1. the gas-phase protolysis Ga(C2H5)3 + HCl → Ga(C2H5)2Cl + C2H6: transition-state theory with Eckart tunneling on r²SCAN-D4//ωB97X-D3(BJ) (remark: the same calculation in ωB97M-V missed its lab check on rates) log10(k_∞/cm³ molecule⁻¹ s⁻¹) at 100 °C -12.2, log10(k_∞/cm³ molecule⁻¹ s⁻¹) at 200 °C -12.4, log10(k_∞/cm³ molecule⁻¹ s⁻¹) at 300 °C -12.5, log10(k_∞/cm³ molecule⁻¹ s⁻¹) at 400 °C -12.5
2. TiO2:Mg,Sb (rutile, 1 Mg_Ti + 2 Sb_Ti in 8 f.u.), lowest-energy ordering found, stress-free Imm2 structure, ideal rutile setting with a ≤ b: r²SCAN+rVV10 (remark: not checked against measurements; the cell is polar, so this may be a frozen ferroelectric's response; undoped rutile TiO2 comes out much too soft; includes local shifts around the defects) ionic polarization P_ion (nominal charges) 4.9 μC/cm2
3. the reaction CH3CH(CH3)NCHCHNC(CH2)CH3* → CH3CH(CH3)NCHCHN* + CH3CCH2* on Ni/Si-terminated NiSi(111): rev-vdW-DF2 (remark: not checked against measurements) reaction energy with each species adsorbed separately -0.34 eV
4. amorphous ternary oxide containing gallium and zinc in a mole ratio of 1 to 5, O vacancy (charge +1; the missing O was bonded to 5 Zn; nearest metals Zn at 2.2 Å, Zn at 2.2 Å, Zn at 2.3 Å, Zn at 2.4 Å and Zn at 2.7 Å): HSE06 on r²SCAN geometries (remark: not checked against measurements; a learned potential made the glass; it may ionize in a larger cell; this form is never the stable one in HSE06) standard deviation of the full EPR spectrum due to In, Ga and H hyperfine splittings 1.9 mT, residual In, Ga and H hyperfine-induced ESR width without the dominant nucleus (SD of the full spectrum about its centre) 0.9 mT, participation ratio (PR) of the spin density as a fraction of a roughly 150-atom cell 0.068
5. Al(C2H5)Cl2* → Al(C2H5)Cl* + Cl* on Al/Co-terminated CoAl(110): RPBE//rev-vdW-DF2 (remark: the saddle is mainly another motion than the bond's breaking) activation energy from the adsorbed reactant 0.02 eV, apparent activation energy relative to the gas-phase reactant -0.73 eV
6. uncovered, distorted (100) face of TaN in its cubic phase, surface Ta atom (bonded to 5 N, and to F of the adsorbate; 0.5 Å below the adsorbate-free surface's top heavy atom; one of 3 alike) beside reacted hexafluorobutadiene (split into C4F2 (on N and Ta) and 4 × F (on Ta)), 0.65 nm⁻² coverage: r²SCAN ΔSCF on r²SCAN+rVV10 geometries (remark: its lab check passed, but had no case like this; the thin slab distorts; the surface is metastable, as it has a lower form; the slab is probably too thin, so it may be 0.4 eV off; its calibration, in a metal, may not carry over; other products may be lower) Ta 4f7/2 XPS peak position on a Fermi-referenced binding-energy scale calibrated with one measured line 24.26 eV
7. H-decorated Cu_In defect in the near-interface region of a-Al2O3 on bixbyite In2O3(001), 3.7 Å from interface 1, on the bixbyite In2O3 side: HISS (remark: one site in one model; shallow levels aren't counted) equilibrium charge state (E_F at the VBM of bixbyite-phase In2O3) 1 e, stable charge state with the Fermi level at the conduction band minimum of bixbyite In2O3 0.00 e
8. wurtzite AlN in P63mc, C on N's site, charge +2, spin 1/2, about Cs symmetry, nucleus: C with 1 N at 1.59 Å and 4 Al at 1.95 to 2.30 Å, part of the defect and with the most spin: PBEsol on HSE06 geometries (remark: this charge is never the stable one; the ground state is unsure) A_iso(¹³C) 38.2 MHz, ¹³C anisotropic hyperfine parameter b (A∥ = a + 2b) 49.4 MHz, integrated spin magnetization in the atom's Voronoi volume 0.540 electrons
9. 5-atom Cu cluster on a free-standing MoS2 monolayer with 1/16 of the top-layer S atoms removed, lowest total energy among the structures sampled, no cluster-surface reaction: GGA-PBEsol (remark: the same calculation in r2SCAN+rVV10 missed its lab check) formation energy per metal atom (reference: bulk metal) 1.08 eV, average binding energy per atom of the supported cluster, free-atom reference (positive = bound) 2.99 eV
10. dried a-SiO2 substrate with strained Si exposed at the surface and free OH at 1.4 groups/nm², reaction Ge2H6 → GeH2(GeH3)* + H* (opening one of the surface's Si-O bonds), lateral cell area: 1.45 nm²: optB88-vdW//r²SCAN+rVV10 (remark: r2SCAN+rVV10 missed its lab check on barriers; one patch of a glass that a learned potential made; the slab has a lower form) activation barrier relative to the adsorbed state 0.59 eV, apparent barrier (transition state vs. separated reactants) -0.09 eV
11. Si-terminated IrSi(011) bearing a CO adlayer (axes b < a < c), simulation cell of 1.57 nm² in the surface plane: rev-vdW-DF2 work function for an areal density of 10.2 adsorbates per nm² 5.15 eV, mean Bader charge per adsorbate at 10.2 per nm² -0.31 e, work function for an areal density of 12.7 adsorbates per nm² 4.99 eV, mean Bader charge per adsorbate at 12.7 per nm² -0.29 e
12. ZnGaInO4 in P2/m, #10, Hg-on-Ga substitution, cation-ordered structure, total magnetic moment 0 μB for q = +1 and 1 μB for q = 0: r2SCAN meta-GGA (remark: one charge would lose its carrier to a band) ΔQ (+1/0) 1.02 amu^½ Å, largest atom displacement on changing charge state, +1/0 0.08 Å
13. (-111) surface of hydroxylated monoclinic HfO2, 2.3 bridging and 2.3 terminal OH/nm², etch step HF(g) → F (on 1 Hf) + H (on 1 O) (HF splitting its H-F bond, starting over Hf and O), lateral cell area of 1.31 nm²: RPBE//r²SCAN+rVV10 (remark: not checked against measurements) energy change from the separated reactants to the product -1.17 eV
14. the reaction Hacac* → acac* + H* on Pt(111), Hacac: acetylacetone (enol), acac: acetylacetonate: harmonic transition-state theory on rev-vdW-DF2 (remark: this method missed its lab check on barriers) log10 of the forward rate constant in s⁻¹ at 200 °C 8.9, log10 of the forward rate constant in s⁻¹ at 300 °C 9.9, log10 of the forward rate constant in s⁻¹ at 400 °C 10.6, log10 k_b (s⁻¹ per site, unit coverages) at 300 °C 10.9, log10 γ at 300 °C, γ = reaction probability per gas-surface collision 0.0
15. MgO in Fm-3m, #225, interstitial Ni, with 1 × 10²⁰ cm⁻³ of charge-neutral defects: PBEsol (partly with r²SCAN force constants) + T-matrix and Boltzmann transport (remark: the same calculation in r2SCAN missed its lab check; rough, as an atom is too loosely held to be harmonic) LTC at 300 K with a 20 nm boundary MFP 14.6 W/mK, LTC at 300 K with a 100 nm boundary MFP 20.9 W/mK, LTC at 300 K with a 1000 nm boundary MFP 25.6 W/mK
16. In2PdLi in Fm-3m, #225, (001)-oriented single crystal, current in the (001) plane at 90° to [110], completely diffuse boundary scattering at the surfaces: r²SCAN + a Boltzmann size-effect model (remark: not checked against measurements; its bulk resistivity comes from a calculation that missed its lab check) resistivity of a 5 nm wide square wire at 295 K 36.1 μΩ cm, resistivity of a 10 nm wide square wire at 295 K 22.6 μΩ cm, resistivity of a 20 nm wide square wire at 295 K 15.7 μΩ cm
17. one Mn adatom on unsupported graphene with a four-atom hole (a C and its three first neighbours) whose 6 dangling bonds are each passivated by one H: RPBE on r²SCAN+rVV10 geometries (remark: not checked against measurements; assumes that the spin changes freely) through-plane migration barrier across the sheet from the landing site 0.64 eV
18. RhO(chd) adsorbed on Rh(111), chd: 1,3-cyclohexadiene: RPBE//rev-vdW-DF2 (remark: the same calculation in rev-vdW-DF2 missed its lab check) formation energy taking Rh(s), CH4(g), H2O(g) and H2(g) as the reference states 8.09 eV
19. zinc blende Al0.83Sc0.17N with Ga on 50% of the cation sites, stress-free, one quasi-random Ga24Al16Sc8N48 cell: r²SCAN+rVV10 (remark: not checked against measurements) E − E_wz 47.1 meV per formula unit
20. perovskite SrTiO3 with 1 La for Sr and 1 Al for Ti in 4 formula units, lowest arrangement found, (111) film clamped to the lattice of SrRuO3, space group P1, pseudocubic axes a ≤ b ≤ c: GGA-PBEsol (remark: the same calculation in PBEsol on the r2SCAN+rVV10 structure missed its lab check; for one orientation of the dopants) optical dielectric constant along the a axis 5.64, ε_∞ along b 5.73, high-frequency dielectric constant along c 5.72
21. near-interface Si dangling bond with three Si neighbours in HfO2/SiO2/Si(001), 0.6 Å into the Si from interface 4, the lower (001) face of Si against SiO2, total charge 0, reaction: Si• + H2 → Si-H + H: RPBE + transition-state theory with a kT/h prefactor (remark: one path at one site in one model; the released atom ends up bonded, not free; an end point may not be fully relaxed; more than one step, with one saddle converged; the same calculation in HSE06 missed its lab check) decadic logarithm of the forward rate constant in 1/s, corrected for zero-point energy, at 125 °C 1.3, decadic logarithm of the forward rate constant in 1/s, corrected for zero-point energy, at 400 °C 6.3
22. the reaction Al(iPr-amd)(CH3)2* → Al(CH3)2* + iPr-amd* on Al-terminated θ-CuAl2(001), iPr-amd: N,N'-diisopropylacetamidinate: rev-vdW-DF2 (remark: this method puts whole depositions too far uphill) reaction energy with each species adsorbed separately -0.14 eV
23. Ir(111)-(2×2) with 0.25 ML of O in fcc sites, C atom (bonded to 2 H and 2 C; one of 2 alike) of intact adsorbed (1,3-cyclohexadiene)(methylcyclopentadienyl)iridium, 0.98 nm⁻² coverage: r²SCAN on r²SCAN+rVV10 geometries (remark: the hole is probably overscreened in this small cell) atoms-in-molecules (AIM) charge on C with the core vacancy present and its charge counted -1.06 e, ΔN_Bader of the adsorbate (core-hole state minus ground state, overestimates charge transfer) 0.39
24. gas-phase dissociative electron attachment e⁻ + YEtCl2 → YEtCl⁻ + Cl: r²SCAN-D4//ωB97X-D3(BJ) (remark: not checked against measurements) E_th (thermochemical, 0 K) 4.58 eV
25. interstitial H in amorphous In-Ga-Zn oxide (In:Ga:Zn = 2:2:1), 168-atom sample no. 7: r2SCAN meta-GGA (remark: a learned potential made the glass; the activation energy is too high, to judge by measurements) long-range diffusion barrier relative to the most stable site, q = +1 1.31 eV
26. gas-phase dissociative ionization e⁻ + Hthd → (CH3)3CCCHC(O)C(CH3)3⁺ + OH + 2 e⁻, parent molecule: 2,2,6,6-tetramethyl-3,5-heptanedione (enol): PBE0-D3(BJ)//ωB97X-D3(BJ) E_th (thermochemical, 0 K) 12.01 eV
27. wurtzite AlN containing 66.7 at.% gallium relative to total cations, stress-free, single Ga32Al16N48 special quasirandom structure, lowest-barrier path found without constraints for polarization reversal in 48 formula units: HSE06 on r²SCAN+rVV10 geometries (remark: not checked against measurements) transition-state energy for polarization switching, relative to the initial polar state 104.9 meV per formula unit
28. the gas-phase reaction CH2CHCHCHCCH → CH2CHCHCCCH + H: a collision-limit estimate on ωB97M-V//PBE0-D3(BJ) with Lindemann falloff (remark: not checked against measurements) log10 of the upper limit to the rate constant in s⁻¹ at 300 °C in 100 Pa of N2 -21.4
29. one Al atom on free-standing pristine monolayer 1T-TiS2: r²SCAN+rVV10 (remark: this method missed its lab check) E_sheet + E_free atom − E_sheet+atom at the most stable site 3.54 eV, saddle-point energy for permeation relative to the free atom -1.34 eV, formation energy at the most stable site, referenced to bulk Al 0.20 eV, transition-state energy for passing through the sheet, relative to bulk Al 2.39 eV
30. diamond-cubic Ge in Fd-3m, P on Ge's site next to interstitial F, at the measured lattice, charge 0, C3v symmetry, atom: the defect's P, with 4 Ge as neighbours: r2SCAN meta-GGA (remark: the cell may be too small) highest local vibrational mode (LVM) frequency with only this atom allowed to move 307 1/cm, ν̃_E (intermediate-stiffness axis, all other atoms fixed) 307 1/cm, Einstein wavenumber along the softest principal axis (all other atoms fixed) 276 1/cm
31. gas-phase dissociative ionization e⁻ + ZnMePh → ZnPh + CH3⁺ + 2 e⁻: B2GP-PLYP-D3(BJ)//ωB97X-D3(BJ) (remark: not checked against measurements) E_th (thermochemical, 0 K) 12.85 eV
32. zinc-blende GaAs in F-43m, interstitial As, charge 0, spin 1/2, about Cs symmetry, nucleus: Ga with 4 As at 2.35 to 2.50 Å, 2.35 Å from the atom with the most spin: HSE06 hybrid DFT integrated spin magnetization in the atom's Voronoi volume 0.012 electrons, s-projected spin magnetization within the atom's PAW sphere -0.003 electrons, site-projected net spin of p character (PAW sphere) -0.007 electrons, d-orbital spin population in the atom's PAW sphere 0.011 electrons